Calculated properties

LDA run on CdMgTe₂ (space group P3m1), ε_[112̄0] = +1.5%, uniaxial finished: average transverse strain = -0.537 %
r2SCAN run on ZnPtTaLu (space group P4mm) finished: cell volume per atom = 18.2 Å³/atom